compound & space group & system & method & remark & surface energy [J/m²] \\
\hline
(11-20)-oriented trigonal InGaAlAs3 surface & P3m1 & 4.1 Å thick & PET-OMat-S (machine-learned potential) & - & 0.43 \\
delta′-Ti2N & I41/amd & (001) surface, 4.4 Å film & PBE & - & 1.75 \\
HfIr3 & Pm-3m & (111) surface, 4.5 Å film & PET-MAD-S 1.6 (machine-learned potential) & - & 2.71 \\
(010)-oriented orthorhombic CdZn2O3 surface & Imm2 & 20.0 Å thick & SevenNet-l3i5+D3(BJ) (machine-learned potential) & - & 1.14 \\
TiTaNb2C4 & P4mm & (110) surface, 11.1 Å film & PET-MAD-S 1.6 (machine-learned potential) & - & 1.59 \\
(110)-oriented tetragonal FeCo2Ni3 surface & P4mm & 6.9 Å thick & MACE-MPA-0 (machine-learned potential) & - & 2.49 \\
(001)-oriented orthorhombic NbPS surface & Immm & 18.0 Å thick & r2SCAN & doubtful: it includes the strain energy of another functional's geometry & 1.32 \\
Al3PAs2 & I-4m2 & (100) surface, 7.9 Å film & LDA & - & 0.95 \\
(010)-oriented monoclinic ZrS2 surface & P21/c & 12.7 Å thick & PBEsol & - & 1.06 \\
(100)-oriented orthorhombic MoPt surface & Pmma & 4.5 Å thick & MEAM (force field) & - & 2.34 \\
(010)-oriented β-Ga2Se3 surface & - & 18.0 Å thick & PET-OMAD-S (machine-learned potential) & - & 0.36 \\
(100)-oriented tetragonal PbSn4Se5 surface & I4/mmm & 6.3 Å thick & PET-OMAD-S (machine-learned potential) & - & 0.58 \\
(110)-oriented tetragonal MnFeNi surface & I4mm & 5.2 Å thick & PBEsol & - & 2.97 \\
(100)-oriented tetragonal CaMnSn surface & P4/nmm & 8.9 Å thick & CHGNet 0.3.0 (machine-learned potential) & not the ground state & 0.64 \\
(010)-oriented orthorhombic GaAl2P2As surface & Imm2 & 11.7 Å thick & PBE & doubtful: it includes the strain energy of another functional's geometry & 0.92 \\
(110)-oriented tetragonal ordered KBr0.5I0.5 surface & P4/mmm & 8.9 Å thick & WC & - & 0.17 \\
(010)-oriented monoclinic YGaAl2N4 surface & C2/m & 6.1 Å thick & PET-OMat-S (machine-learned potential) & - & 1.57 \\
NiAs-type ScTe & P63/mmc & (10-10) surface, 14.0 Å film & PBEsol & - & 0.72 \\
(0001)-oriented rh-In2O3 surface & - & 4.8 Å thick & MACE-MPA-0 (machine-learned potential) & - & 1.15 \\
(100)-oriented marcasite-type RuP2 surface & Pnnm & 12.8 Å thick & CHGNet 0.3.0 (machine-learned potential) & - & 1.09 \\
(110)-oriented B2 NiMn surface & Pm-3m & 4.1 Å thick & PBE & - & 1.73 \\
rock-salt PbSe & Fm-3m & (110) surface, 6.6 Å film & revTPSS & doubtful: it includes the strain energy of another functional's geometry & 0.58 \\
(101)-oriented C16 Zr2Rh surface & - & 4.2 Å thick & r2SCAN & - & 1.76 \\
(100)-oriented tetragonal NiPb3P4 surface & I-42m & 11.9 Å thick & PBE & - & 0.23 \\